Simulation summary

[DFT-r2SCAN] SiGe (F-43m) with B on 3.7% of the Ge sites (8.7×10²⁰ cm⁻³), ordered alloy, periodic array of neutral dopants, at the undoped r2SCAN lattice (remark: not checked against measurements): mean linear eigenstrain of the cell = -0.605 %, linear lattice dilation per unit dopant density = -6.97 Å^3, calculated Eg(strained) − Eg(unstrained) for the dopant-induced lattice strain alone = -0.028 eV
[HSE06-D3(BJ)//r2SCAN+rVV10] β-Si3N4(0001) with 6.0 OH/nm² and 6.0 NH/nm², (dimethylamino)trimethylsilane adsorbed, cell footprint 1.50 nm² (remark: not checked against measurements; the slab has a lower form): energy of molecular adsorption, with negative values meaning bound = -0.99 eV
[PBE0-D3(BJ)//ωB97X-D3(BJ)] gaseous Cr(CO)5, name: pentacarbonylchromium (remark: a ground state's spin is unsure): adiabatic ionization energy = 7.98 eV
[DFT-r2SCAN] aluminum arsenide (F-43m), calcium on an aluminum site at an antiphase domain boundary lying on (110), after in-plane rigid-body translation from the ideal configuration, in the -1 charge state: nearest-neighbour distance of Ca at the site closest to the fault plane = 2.897 angstrom, shortest interatomic distance to Ca at a site far from the fault = 2.74 angstrom
[transition-state theory on optB88-vdW//r2SCAN+rVV10] TiN(111), with a full layer of O in the places of the next N, and H on one O in three, carrying the product of O-H* + RuCp2 → O-Ru(C5H5)* + CpH, reaction Ru(C5H5)* + H2 → RuH(C5H5)* + H* (with that H on an atom that held the fragment), A = 0.93 nm², P = 10 Pa (remark: not checked against measurements): Ea(from adsorbed state, 250 °C) in the Arrhenius rate law = 0.75 eV, log10 of the rate constant from the adsorbed state in s⁻¹ at 250 °C = 4.5, log10 of forward reaction events per site per second at 250 °C, disregarding the reverse reaction = -3.7
[CCSD(T)//PBE0-D3(BJ)] gas-phase reaction Sn(NEtMe)2 → Sn(NEtMe) + NEtMe (remark: not checked against measurements): bond dissociation enthalpy, ΔH_298 = 254.0 kJ mol⁻¹
[a mean-field microkinetic model on RPBE//rev-vdW-DF2 (worse than guessing on published processes)] thermal ALD of Ni2Si on Ni-terminated δ-Ni2Si(100) (axes b < a < c) from Ni(CH2CHCH2)Cp, then Si2Cl6, then H2, doses: 10 Pa for 2 s then 100 Pa for 10 s then 100 Pa for 10 s, with 5 s purges (remark: this model missed its lab check; growth from the precursor alone may be false; the precursor already loosens a ligand as it lands; the model has no sink for the precursor's carbon, so any that stays limits growth; self-limited growth, off the film's composition): net Ni deposition per ALD cycle at 400 °C = 1.9 atoms/nm², net Si deposition per ALD cycle at 400 °C = 0.00 atoms/nm²
[DFT-r2SCAN] amorphous gallium-zinc oxide (5:1 Ga:Zn), Ga atom (bonded to 5 O; 3.98 Å from the defect) at interstitial H (charge -1; as a hydroxyl; nearest metals Ga at 2.4 Å, Ga at 2.4 Å, Zn at 2.9 Å, Ga at 2.9 Å and Ga at 3.3 Å) (remark: such values missed their lab check; a learned potential made the glass; metals trap two of the electrons, and in HSE06 such forms are almost never as stable as charge +1): C_Q (e²qQ/h) of ⁷¹Ga = -17.1 MHz, EFG asymmetry parameter η = 0.59
[RPBE] coherent epitaxial Au film on Pd(111) (remark: the same calculation in r2SCAN+rVV10 missed its lab check on wetting; the program warned about an electronic state; the slab's magnetism may be an artefact): formation energy per atom of monolayer 1 relative to the unstrained bulk metal (negative = wetting) = -0.32 eV, ΔE per atom for adding monolayer 2 from unstrained bulk metal = -0.02 eV, ΔE per atom for adding monolayer 3 from unstrained bulk metal = 0.06 eV, Δγ = (EML/sub − E_sub − N E_bulk)/A = -0.74 J/m², energy released per atom on forming the first monolayer from free gas-phase atoms (positive if exothermic) = 2.77 eV, energy of the substrate-capped first monolayer relative to the uncapped overlayer, per film atom = 0.23 eV
[HSE06 on r2SCAN geometries] amorphous indium-gallium oxide (2:1 In:Ga), In atom (bonded to 6 O; 3.26 Å from the defect) at interstitial H (charge -1; as a hydroxyl; nearest metals In at 2.5 Å, Ga at 2.5 Å, In at 2.6 Å, In at 2.6 Å and In at 2.9 Å) (remark: such values missed their lab check, which had only other elements; a learned potential made the glass; it may ionize in a larger cell; metals trap two of the electrons, and in HSE06 such forms are almost never as stable as charge +1; includes a lasting rearrangement of the glass): nuclear quadrupole interaction constant C_Q(¹¹⁵In) = 263 MHz
[harmonic transition-state theory on r2SCAN+rVV10//rev-vdW-DF2] reaction HfCl4* + Si* → HfCl3* + SiCl* on Si-terminated HfSi(210) (axes b < c < a) (remark: the same calculation in rev-vdW-DF2 missed its lab check on barriers; the barrier may be too low, as DFT didn't follow the whole path): log10 k_fwd (s⁻¹ per site, unit coverages) at 200 °C = -4.8, log10 k_fwd (s⁻¹ per site, unit coverages) at 300 °C = -1.8, log10 k_fwd (s⁻¹ per site, unit coverages) at 400 °C = 0.3, log₁₀(k_−1/s⁻¹), reverse step, per site with θ = 1 for each reacting adsorbate, T = 300 °C = 3.4
[r2SCAN+rVV10//rev-vdW-DF2] dissociation step *CHCCCHCHC → *CCHCHC + *CHC on O/Ir(211) with 5.5 O atoms per nm² already on the surface, 1.09 nm² of surface per periodic cell (remark: the same calculation in rev-vdW-DF2 missed its lab check on clean surfaces' barriers; the barrier may be far too high, as the top wasn't joined to the reactant; no saddle, as the path falls straight to the products): proposed-path barrier height above the adsorbed initial state = 1.23 eV, maximum of the proposed path's energy profile (separately adsorbed products set to zero) = 2.07 eV